GGA-PBEsol gives WC-type MoN [P-6m2] a lattice parameter a of 2.846 Å, a unit-cell parameter c of 2.827 Å, a ρ of 9.208 g cm⁻³, a mean nearest-neighbour (NN) spacing of 2.167 Å, a shortest Mo–X distance (X in the first shell) of 2.167 Å and a maximum first-shell bond length around molybdenum of 2.167 Å. In experiments on it, a = 2.86, c = 2.804 Å (WC type). In experiments on MoN (hexagonal), the density is 9.2 g/cm³ (298 K).